Computed values

Compound & Case & Method & Remark & Result \\
\hline
amorphous SiO2 with 4.1 OH per nm² & etch step (*O)2SiF2 + HF(g) + NH3(g) → (*O)SiF3 + *OH + NH3(g) (HF breaking the Si-O back bond, with NH3 as the proton's relay; once the site has reacted with 1 HF), at a site where one Si atom starts bonded to F at 1.57, F at 1.57, O at 1.61, O at 1.61 Å, 1.45 nm² cell & r²SCAN+rVV10 & this method missed its lab check on barriers; one patch of a glass that a learned potential made; one site of one small amorphous model; the surface is metastable, as it has a lower form & activation barrier (from the adsorbed state) 0.64 eV; transition-state energy (relative to the separated reactants) -1.04 eV; reverse barrier (from an intermediate) 0.30 eV \\
Ge(111) with one H on each top Ge atom & etch step (*Ge)3Ge(NH2) + HCl(g) → (*Ge)2GeCl(NH2) + *GeH (HCl breaking the Ge-Ge back bond), surface area of 1.25 nm² per cell & HSE06-D3(BJ)//r²SCAN+rVV10 & r2SCAN+rVV10 missed its lab check on barriers; a higher saddle may lie on the way & activation barrier (from the adsorbed state) 2.12 eV; transition-state energy (relative to the separated reactants) 1.39 eV; reverse barrier 1.06 eV \\
Si0.5Ge0.5(100)-(2×1), with one H on each dimer atom & etch step (*Ge)2(*SiH)Ge• + CH3Cl(g) → (*Ge)2(*SiH)GeCl + CH3(g) (the dangling bond taking Cl from CH3Cl), 1.22 nm² cell & RPBE//r²SCAN+rVV10 & r2SCAN+rVV10 missed its lab check on barriers; one random arrangement of the alloy; semilocal DFT tends to lower or remove radicals' barriers & activation barrier (from the adsorbed state) 0.32 eV; transition-state energy (relative to the separated reactants) 0.51 eV; reverse barrier (from the adsorbed products) 0.29 eV; overall barrier (largest rise from any state to a later one, desorption included) 0.51 eV \\
Ge(001)-2x1:H & reaction Si3H8(g) + H* → SiH3* + Si2H6(g) (exchange with a surface group; the two bonds swap partners) at a surface Sn atom next to Ge, A = 2.56 nm² per surface cell & rev-vdW-DF2//r²SCAN+rVV10 & not checked against measurements & activation barrier (from the adsorbed state) 1.60 eV; transition-state energy (relative to the separated reactants) 1.20 eV; reverse barrier (from the adsorbed products) 1.90 eV; overall barrier (largest rise from any state to a later one, desorption included) 1.60 eV \\
fluorinated ZnO(0001) (wurtzite) with a bridging-F coverage of 5.6 nm⁻² & etch step *ZnF2 + HCl(g) → *ZnF2-Cl + H (on 1 F), where Cl is shared with Zn (HCl splitting its H-Cl bond), simulation cell of 1.08 nm² & r²SCAN+rVV10 & not checked against measurements; no saddle was found; the polar slab has an unscreened field & activation barrier (from the start of the path) 0.00 eV \\
GaN(10-10) with NH2 and H coadsorbed on all surface Ga and N sites, respectively (one per site) & reaction N-H* + TiCl4 → N-TiCl3* + HCl (first ligand exchange), in-plane supercell area of 0.99 nm² & rev-vdW-DF2//r²SCAN+rVV10 & r2SCAN+rVV10 missed its lab check on barriers; a higher saddle may lie on the way & activation barrier (from the adsorbed state) 0.88 eV; transition-state energy (relative to the separated reactants) -0.72 eV; reverse barrier (from an intermediate) 0.65 eV; overall barrier (largest rise from any state to a later one, desorption included) 1.10 eV \\
Si(111) with one H on each top Si atom & etch step Br2(g) → Br (on a further H) + Br (on a further Si), with the surface's Si-Si and Si-H parted, which frees HBr, with the surface's Si-H formed (the first reaction of Br2 near the Si-Si back bond of (*Si)2SiBr2; once the site has reacted with 1 HBr), surface area of 1.15 nm² per cell & RPBE//r²SCAN+rVV10 & r2SCAN+rVV10 missed its lab check on barriers; another bond may react more easily & activation barrier (from the adsorbed state) 0.86 eV; transition-state energy (relative to the separated reactants) 0.93 eV; reverse barrier 0.45 eV; overall barrier (largest rise from any state to a later one) 0.93 eV \\
Si3N4 (amorphous, surface NH2: 4.3 nm⁻², surface NH: 4.3 nm⁻²) & etch step (*N)3Si(NH2) + HCl(g) → (*N)3SiCl + NH3(g) (HCl replacing NH2), initial d(Si-N) = 1.72, 1.75, 1.77, 1.77 Å at the reacting Si, 1.72 Å bond broken, cell area 1.16 nm² & HSE06-D3(BJ)//r²SCAN+rVV10 with a CCSD(T) cluster correction & r2SCAN+rVV10 missed its lab check on barriers; a higher saddle may lie on the way; its edge-sharing tetrahedra may be unusually reactive; one patch of a glass that a learned potential made; one site of one small amorphous model; the saddle covers only a later part of the step; the surface is metastable, as it has a lower form & activation barrier (from the adsorbed state) 1.85 eV; transition-state energy (relative to the separated reactants) 0.65 eV \\
otherwise H-passivated diamond(001)-2×1 & reaction H(g) + F* → HF(g) (abstraction by a radical) at a surface C atom, neighbouring C atom carrying H, lateral cell area 1.01 nm² & ωB97M-V//r²SCAN+rVV10 with a CCSD(T) cluster correction & r2SCAN+rVV10 missed its lab check on barriers & activation barrier (from the adsorbed state) 1.28 eV; transition-state energy (relative to the separated reactants) 1.28 eV; reverse barrier (from the adsorbed products) 2.33 eV; overall barrier (largest rise from any state to a later one, desorption included) 1.28 eV \\
bare m-HfO2(-111) & reaction AlMe2* → AlMe* + Me* (further dissociation; following AlMe3 → AlMe2* + Me*; the grafted Al is bonded to two O of the surface), in-plane supercell area of 1.31 nm² & HSE06-D3(BJ)//r²SCAN+rVV10 & not checked against measurements & activation barrier 0.91 eV; reverse barrier 0.02 eV \\
non-crystalline HfSiO4 & reaction Si-O + H2S → Si-SH + H-O of one molecule with one Si-O bond, one 1.61 Å site chosen for low transition-state and product energies, attacked Si having 4 O nearest neighbours, leaving O having 1 Si and 1 Hf, at an angle of 137° to the bond & PBE0-D3(BJ) on r²SCAN+rVV10 geometries & barely checked against measurements; a learned potential made the glass; other bonds change too; probably about 0.2 eV too low, to judge by coupled cluster on molecules; the search is unsure in glasses with a metal; the highest of 2 saddles; includes the molecule's move from another atom, where it may react more easily; the attacked bond doesn't fully break; a higher saddle may lie on the way & activation barrier (from the molecule's lowest state beside the bond) 0.60 eV \\
bare Cu(111) & reaction N2H4 → NHNH2* + H* (dissociative adsorption), 0.88 nm² cell & RPBE//r²SCAN+rVV10 & r2SCAN+rVV10 missed its lab check on barriers & activation barrier (from the adsorbed state) 1.33 eV; transition-state energy (relative to the separated reactants) 1.37 eV; reverse barrier 1.00 eV; overall barrier (largest rise from any state to a later one) 1.37 eV \\
(-111) surface of β-ZrF4 & ligand transfer F* + AlH(CH3)2 → H* + AlF(CH3)2, which hands H to a top Zr atom (originally bonded to 6 F), surface area of 1.80 nm² per cell & ωB97M-V//r²SCAN+rVV10 & r2SCAN+rVV10 missed its lab check on barriers; a higher saddle may lie on the way; a lower path may exist & activation barrier (from the adsorbed state) 0.57 eV; transition-state energy (relative to the separated reactants) -0.95 eV; reverse barrier (from the adsorbed products) 0.27 eV; overall barrier (largest rise from any state to a later one, desorption included) 2.01 eV \\
H-passivated AlN(0001), except at the reaction site & reaction In(CH3)3(g) + NH2* → NH(In(CH3)2)* + CH4(g) (exchange with a surface group; the two bonds swap partners) at a surface Al atom, 0.75 ML H coverage, H on an adjacent Al, 1.00 nm² surface cell & RPBE//r²SCAN+rVV10 & not checked against measurements; a lower path may exist; other bonds change too; the surface rearranged as it relaxed & activation barrier (from the start of the path) 1.99 eV; transition-state energy (relative to the separated reactants) 1.22 eV; reverse barrier (from the adsorbed products) 2.41 eV \\
hydroxylated anatase TiO2(001) with 4.7 terminal OH/nm² & reaction (O)2Ti(NMe2)2* + H2O → (O)2Ti(NMe2)(OH)* + HNMe2 (co-reactant's ligand exchange; following O-H* + Ti(NMe2)4 → O-Ti(NMe2)3* + HNMe2 and then O-H* + O-Ti(NMe2)3* → (O)2Ti(NMe2)2* + HNMe2; the grafted Ti is bonded to two O of the surface), A = 1.28 nm² per surface cell & HSE06-D3(BJ)//r²SCAN+rVV10 & r2SCAN+rVV10 missed its lab check on barriers; other bonds change too; the starting fragment isn't quite the equation's & activation barrier (from the adsorbed state) 0.86 eV \\
α-Al2O3(0001), hydroxylated, 15.3 bridging OH groups/nm² & reaction O-AlEt2* + O3 → O-AlEt(CH2CH2-OOOH)* (oxidant's insertion; following O-H* + AlEt3 → O-AlEt2* + C2H6; the grafted Al is bonded to one O and one OH of the surface), A = 1.37 nm² per surface cell & HSE06-D3(BJ)//r²SCAN+rVV10 & not checked against measurements; a barrierless path may exist; a lower path may exist; its electronic state is in doubt; one determinant describes ozone poorly & activation barrier (largest rise from a minimum to a saddle) 0.26 eV \\